Compound & Space group & Functional & Remark & Formation energy [eV/atom] \\
\hline
orthorhombic Ba$_{3}$Rh$_{3}$CuIr$_{2}$Sn$_{6}$ & F222 & PET-MAD-S 1.6 (machine-learned potential) & - & -0.5 \\
Ti2IrO5 & C2/m & MACE-MPA-0 (machine-learned potential) & - & -2.2 \\
trigonal MoVC$_{2}$ & P$\bar{3}$m1 & DFT (r2SCAN) & - & -0.2 \\
CsLaTe2 & R3m & SG4 & doubtful: it includes the strain energy of another functional's geometry & -1.4 \\